Computed values

gas-phase dissociation Ti(OMe)4(AsH3)⁻ (in loosely held pieces) → Ti(OMe)3(AsH3) + OCH3⁻; ωB97M-V//ωB97X-D3(BJ) (remark: not checked against measurements); dissociation energy (T = 0 K) 3.12 eV
gas-phase dissociation Mo(CO)5(SMe2)⁺ → Mo(CO)4(SMe2)⁺ + CO; ωB97M-V//ωB97X-D3(BJ) (remark: not checked against measurements; far from the other functionals); dissociation energy (T = 0 K) 1.34 eV
gas-phase dissociation Ru(CO)4(py)⁺ → Ru(CO)3(py)⁺ + CO, py: pyridine; ωB97M-V//ωB97X-D3(BJ) (remark: not checked against measurements; far from the other functionals); dissociation energy (T = 0 K) 0.91 eV